crystal & symmetry & case & theory & remark & result & experiment \\
\hline
Cu2CeSi2 (100) & I4/mmm, #139 & 8.1 Å thin film & HSE06 & doubtful: it includes the strain energy of another functional's geometry & specific surface energy 1.79 J/m² & - \\
Nb-V-Co-Rh compound NbV$_5$CoRh & #25 & - & r²SCAN & - & formation enthalpy -0.20 eV per atom & - \\
BiSbSe$_3$ & #31 & neutral point defect V$_{Se}$ (site 3 of 6), periodic cell with 40 atoms & LDA & - & calculated max. energy gap near E$_F$ 0.718 eV; calculated HOMO-LUMO energy gap ΔE$_{HL}$ 0.718 eV & - \\
double perovskite La$_2$MgGeO$_6$ & - & point defect W$_{La}$, 1 in every 6 substituted & SOGGA11-X & - & calculated HOMO-LUMO energy gap ΔE$_{HL}$ 4.971 eV; total magnetic moment per cell 3 μB; largest local magnetic moment (spin contribution) 2.308 μB & - \\
CsICl$_6$ & #166 & - & DD-RSH-CAM & - & calculated VBM–CBM gap 4.24 eV & - \\
vanadium molybdenum gallium carbide VMo$_3$Ga$_2$C$_2$ & #156 & (11-20)-oriented surface, 4.5 Å thin film & PBEsol & doubtful: the average over energy may be far from the value at the Fermi level itself, and can even change the other way & electronic density of states near the Fermi level (within about 0.2 eV) 0.785 states/eV per atom & - \\
aluminium oxide & #14 & (001)-oriented surface, 7.5 Å thin film & MACE-MPA-0 (machine-learned potential) & - & specific surface energy 1.06 J/m² & Al2O3 (phase not stated): mean surface energy = 0.905 J/m² (face) \\
AlGa$_2$P$_2$Sb & #8 & (010)-oriented surface, 4.0 Å thin film & LDA & doubtful: it includes the strain energy of another functional's geometry & specific surface energy 0.72 J/m² & - \\